gaseous In(NMe2)2, name: bis(dimethylamido)indium by ωB97M-V//ωB97X-D3(BJ) (remark: not checked against measurements; spin-contaminated) => vertical ionization potential 7.10 eV
gaseous BH3(PH3), name: trihydrido(phosphine)boron by PBE0-D3(BJ)//ωB97X-D3(BJ) (remark: not checked against measurements; the ion is at best metastable) => E(neutral) − E(anion) at the optimised anion geometry (weakly bound fragments) 2.61 eV